bare W(110), reaction Mo(CO)6 → Mo(CO)6* (between the inhibitors) at a full inhibitor layer of 2,2,6,6-tetramethyl-3,5-heptanedione (enol) (bound by Hthd → C11H19O2* + ½ H2; 1.3 per nm²), 1.48 nm² cell
functional: optB88-vdW//r2SCAN+rVV10
remark: not checked against measurements; the top may be a constrained point on the way into the layer
energy of the transition state with respect to the separated reactants: 0.73 eV

oxygen vacancy in 1:1:4 amorphous In-Ga-Zn oxide (In:Ga:Zn cation ratio), site-averaged (3 sites), O site coordinated by 1 In + 3 Zn
functional: HSE
remark: a learned potential made the glass; probably too shallow; leaves out levels buried in the valence band; some of its traps are shallow in r2SCAN, and may ionise in a larger cell
filled KS defect level referenced to the conduction-band minimum, charge 0: -1.40 eV